Simulation summary

r²SCAN run on non-crystalline InGaZnO4, H atom (of a hydroxyl; nearest O at 1.000 and 1.76 Å; its O has Ga at 1.87 Å (which has 4 O), Zn at 2.09 Å (4 O), Zn at 2.09 Å (4 O)) at interstitial H (charge +1; as a hydroxyl; nearest metals Ga at 2.5 Å, Zn at 2.5 Å, Zn at 2.5 Å, Zn at 2.6 Å and Ga at 3.0 Å) (remark: such values missed their lab check, which had only other elements; a learned potential made the glass) finished: C_Q (e²qQ/h) of ²H = 0.195 MHz, ηQ = 0.03